DFT results

## Ba3MgTa2O9 in P-3m1, O vacancy, site 6i at 0.17 0.83 0.68
r²SCAN with HSE06 band edges results
remark: further charges may be stable
emission bandwidth at 300 K for hole capture by a center of charge +1: 0.67 eV

## coesite (silica), As atom occupying a Si lattice site, Wyck. 8f, x/a = 0.22, y/b = 0.41, z/c = 0.46
r²SCAN with HSE06 band edges results
emission bandwidth at 300 K for hole capture by a center of charge 0: 1.03 eV

## Ba3(PO4)2 in R-3m, Eu on Ba's site, site 3a at 0 0 0
r²SCAN with HSE06 band edges results
emission linewidth at 300 K for electron capture by the +1 charge state: 0.65 eV

## 4H-silicon carbide, Cu atom occupying a C lattice site, 2a (0, 0, 0.19)
r²SCAN with HSE06 band edges results
remark: further charges may be stable
emission linewidth at 300 K for electron capture by the +2 charge state: 0.45 eV

## Zn2Si2As3P in C2, Co on Zn's site
r²SCAN with HSE06 band edges results
emission bandwidth at 300 K for hole capture by a center of charge -1: 0.22 eV

## AlSnSbO6 in P-31c, Dy on Sn's site
r²SCAN with HSE06 band edges results
remark: further charges may be stable
emission linewidth at 300 K for electron capture by the 0 charge state: 0.66 eV

## xenotime YPO4 in I41/amd, N on O's site
r²SCAN with HSE06 band edges results
emission linewidth at 300 K for electron capture by the 0 charge state: 0.81 eV

## Cd2Si2AsP3 in C2, Si vacancy
r²SCAN with HSE06 band edges results
remark: further charges may be stable
emission linewidth at 300 K for electron capture by the +1 charge state: 0.40 eV